Simulation summary

Compound & Space group & Functional & Optical dielectric constant (real part, 633 nm) & ε2 at 633 nm \\
\hline
gallium bismuthide & P4/nmm & r²SCAN+rVV10 & -9.0 & 27 \\
La₅Au₂Si₂ & Cmce & r²SCAN & -3.8 & 14 \\
CaCu2AlSi & Imm2 & r²SCAN & 0.41 & 14 \\
neodymium diselenide & P4/nmm & r²SCAN & 1.8 & 1.9 \\
Nb₂NiS₅ & Cmcm & r²SCAN+rVV10 & 8.2 & 18 \\
CuIn₂ & Fm-3m & r²SCAN & -12 & 47 \\
Ag₆Au₅Ga & Immm & r²SCAN & -17 & 6.8 \\
Sc4CSe3 & I4/mmm & r²SCAN & 6.1 & 3.3 \\
Y₂CuZn₁₆ & R3m & r²SCAN & 0.52 & 22 \\
Sr₂Ag₄InSn₃ & P-4m2 & r²SCAN & -7.7 & 8.2 \\
CaSn2Sb & P4/mmm & r²SCAN+rVV10 & -25 & 21 \\
Pd₅Se & Cmmm & r²SCAN & -11 & 22 \\
CaLa₅Pt₆ & Immm & r²SCAN & 4.6 & 18 \\
Ba₃Cu₂Sn₄ & C2/m & r²SCAN & 1.6 & 11 \\
VNi₆Al & P4/mmm & r²SCAN & -13 & 37 \\
YPtAg₂ & I4/mmm & r²SCAN & 9.6 & 17 \\